Simulation summary

Sr2HoTaO6 (Fm-3m, no. 225) | r2SCAN | density ρ 7.11 g/cm^3 | ΔE vs. competing phases 62 meV/atom
α-Al4SiC4 | r2SCAN+rVV10 | density ρ 3.05 g/cm^3 | ΔE vs. competing phases 51 meV/atom | cohesive energy 5.83 eV atom⁻¹ [measured: density = 3.03 g/cm³ (hexagonal)]